DFT results

transition-state theory on RPBE//r2SCAN+rVV10 gives the reaction H* + H* → H2(g) (recombinative desorption; both atoms leave one Ge atom) with both atoms from the first of two neighbouring top atoms that aren't dimerised (GeH-H and GeH-H) on H-covered Si(001)-2×1, with its top two layers of Ge (surface supercell of 2.36 nm²) (remark: r2SCAN+rVV10 missed its lab check on barriers) a log k (base 10, s⁻¹), 400 °C of 2.5, a log k (base 10, s⁻¹), 600 °C of 5.1, a log k (base 10, s⁻¹), 800 °C of 6.7 and a log k (base 10, s⁻¹), 1000 °C of 7.8. optB88-vdW//r2SCAN+rVV10 predicts that the reaction [C2F3O2]* + Ru(tmm)(CO)3 → [C2F3O2]Ru(tmm)(CO)2* + CO (Ru(tmm)(CO)3 = tricarbonyl(trimethylenemethane)ruthenium) at a full inhibitor layer of CF3COOH (bound by CF3COOH + NH2* → C2O2F3* + NH3; 3.4 per nm²), less one molecule per cell, on amorphous Si₃N₄, surface groups: 4.3 NH₂/nm² + 4.3 NH/nm² (supercell area of 1.16 nm²) (remark: not checked against measurements; its edge-sharing tetrahedra may be unusually reactive; one patch of a glass that a learned potential made; the separated products may be too high; the slab has a lower form) has a net reaction energy with reactants and products at infinite separation of 0.83 eV. ωB97M-V/C-PCM//B3LYP-D4 gives the H₂O + Si(GeH₃)₃(SiH₂OH) reaction yielding SiH₂(OH)₂ + SiH(GeH₃)₃ in water (1 M in pure H2O, no dissociation, no explicit solvent waters) (remark: checked against only a few measurements) a G(products) − G(reactants) at 25 °C of -108.3 kJ/mol. HSE06 on r2SCAN geometries gives amorphous CaMgSi₂O₆ with one added Al atom (q = +3, EF = Eg/2 above the VBM, average of the lowest-energy sites of all cells) (remark: not checked against measurements; a learned potential made the glass) a solution energy relative to a free Al atom of -6.38 eV. r2SCAN with semicore states predicts that a Zn atom (bonded to 4 O at 1.95 to 2.10 Å) in indium zinc oxide (amorphous, 1 In per 5 Zn) (defect-free, melt-quenched sample 1) (remark: such values missed their lab check; a learned potential made the glass) has a QCC C_Q for Zn-67 of 31.0 MHz. HSE gives Mg on B's site in free-standing monolayer h-BN (remark: depends on the cell's size; a lower bound, as the guest's own compounds aren't counted; not checked against measurements) a formation enthalpy of the neutral defect, ΔHf(q = 0), B-rich, Mg chemical potential set by hcp Mg of 6.17 eV and a formation enthalpy of the neutral defect, ΔHf(q = 0), N-rich, Mg chemical potential set by hcp Mg of 3.50 eV. optB88-vdW//r2SCAN+rVV10 gives the reaction [C2H3O2]* + HfCl4 → Cl* + [C2H3O2]HfCl3* at a full inhibitor layer of acetic acid (bound by AcOH + OH* → C2H3O2* + H2O; 3.8 per nm²) on Ru(0001) surface covered by disordered RuO₂ with 3.8 OH/nm² (Ru native-oxide model) (supercell area of 1.57 nm²) (remark: not checked against measurements; its electronic state is in doubt; one patch of a glass that a learned potential made; other bonds change too) a reaction energy from the separated reactants to the adsorbed products of -0.09 eV. r2SCAN+rVV10//rev-vdW-DF2 predicts that O₂* on Si/Ti-terminated Ti₅Si₃(0001) (remark: the same calculation in rev-vdW-DF2 missed its lab check; run without spin, with rev-vdW-DF2's change with spin added; the program warned about an electronic state; some starts fell apart, so it may be short-lived) has a chemisorption or physisorption energy (negative if bound) of -2.26 eV and a formation energy relative to H₂O(g) and H₂(g) of 2.71 eV. r2SCAN on r2SCAN+rVV10 geometries gives 2H-MoSe2 (P63/mmc) with Nb on 3.12% of the Mo sites (5.0×10²⁰ cm⁻³) (bulk layered crystal, periodic array of neutral dopants, at the undoped r2SCAN+rVV10 lattice, no spin-orbit coupling) (remark: the same calculation in HSE06 missed its lab check; the sampled k-points may miss some valleys) an optical effective mass of the valence-band holes of 1.04 m0 and an unscreened plasma energy ħω_p of 0.820 eV. GGA-PBEsol predicts that rhombohedral Be₁₇Zr₂ (R3̄m) (crystal structure from r2SCAN) has an a-axis ρ₀λ figure of merit in the constant-mean-free-path approximation of 18.7 ×10⁻¹⁶ Ω m², a ρ₀λ product along c (constant mean free path approximation) of 17.5 ×10⁻¹⁶ Ω m² and a ρλ product (constant mean free path, from the direction-averaged conductivity) of 18.3 ×10⁻¹⁶ Ω m². transition-state theory on RPBE//r2SCAN+rVV10 gives the etch step Br2(g) → Br (on 1 Al and 1 N) + Br (on 1 Al) (Br2 breaking its Br-Br bond) on unpassivated AlN(101̄0) surface (in-plane cell area of 0.93 nm²) (remark: not checked against measurements; a lower path may exist) a log₁₀ of the surface reaction rate constant k (s⁻¹) from the adsorbed state at 25 °C of 9.1, a log₁₀ of the surface reaction rate constant k (s⁻¹) from the adsorbed state at 250 °C of 10.5 and a log₁₀ of the surface reaction rate constant k (s⁻¹) from the adsorbed state at 600 °C of 11.2. r2SCAN+rVV10//rev-vdW-DF2 gives the loss of one CH₃CH(CH₂)CH₃ ligand from Al(CH₃CH(CH₂)CH₃)2F* to form Al(CH₃CH(CH₂)CH₃)F* and CH₃CH(CH₂)CH₃* on aluminum-terminated Al₃Ta(110) (remark: the same calculation in rev-vdW-DF2 missed its lab check) an energy barrier for the surface reaction from the adsorbed initial state of 0.62 eV and an apparent activation energy relative to the gas-phase reactant of -1.54 eV. ωB97M-V//ωB97X-D3(BJ) gives the gas-phase ion-pair formation e⁻ + VO(OMe)2 → V(OMe)2⁺ + O⁻ + e⁻ (remark: not checked against measurements; unsure, as CCSD(T) disagrees) a thermochemical threshold at 0 K of 11.35 eV. LAK on r2SCAN geometries predicts that a Zn atom (bonded to 4 O at 1.88 to 2.00 Å) in amorphous InGaZnO₄ generated with a cooling rate of 3 K/ps (defect-free, melt-quenched sample 8) (remark: such values missed their lab check; a learned potential made the glass) has a QCC C_Q for Zn-67 of -18.8 MHz. r2SCAN+rVV10 predicts that a superlattice of alternating (001) layers of anatase TiO₂ and SnO₂ (alternating 3 and 1 cation layers, stress-free, space group P4̄m2, axes of the ideal anatase cell with a ≤ b) (remark: this method missed its lab check) has a frequency of the a-polarised soft phonon of 111 cm^-1, a frequency of the soft mode polarized along b of 111 cm^-1, a frequency of the soft mode polarized along c of 354 cm^-1, a soft-mode fraction of the ionic dielectric tensor component ε_ion,aa of 0.28, a relative weight of the soft mode in the phonon part of the permittivity (E ∥ b) of 0.28 and a soft-mode fraction of the ionic dielectric constant along c of 0.36. rev-vdW-DF2 predicts that yttrium atom replacing molybdenum next to a missing sulfur atom in a free-standing 2H-MoS₂ monolayer (remark: a lower bound, as the guest's own compounds aren't counted; not checked against measurements) has a formation enthalpy of the neutral defect, ΔHf(q = 0), Mo-rich, Y chemical potential set by hcp Y of 1.93 eV and a formation enthalpy of the neutral defect, ΔHf(q = 0), S-rich, Y chemical potential set by hcp Y of 0.59 eV.